transition-state theory on rev-vdW-DF2//r2SCAN+rVV10 predicts that bis(cyclopentadienyl)dimethylhafnium adsorbed on a full inhibitor layer of butylphosphonic acid (bound by BuPO3H2 + OH* → PC4H10O3* + H2O; 3.4 per nm²), less one molecule per cell, on amorphous SiO2 with 4.1 OH/nm² (slab cell with a surface area of 1.45 nm²) (remark: not checked against measurements; one patch of a glass that a learned potential made; the slab has a lower form; with estimated vibrations) has an activation energy for molecular desorption from the Arrhenius equation at 250 °C of 0.65 eV, a log10 of the rate constant for non-dissociative desorption in s⁻¹ at 150 °C of 10.0, a log10 of the rate constant for non-dissociative desorption in s⁻¹ at 250 °C of 11.5 and a log10 of the rate constant for non-dissociative desorption in s⁻¹ at 350 °C of 12.5. HSE06 (relaxed in HSE06) gives oxygen vacancy in amorphous In–Ga–Zn–O (In:Ga:Zn = 2:1:2) (161-atom model no. 1) (remark: a learned potential made the glass; not checked against measurements; corrected for the glass's own relaxation) a long-range migration enthalpy E_m from the ground-state site, q = +2 of 1.30 eV.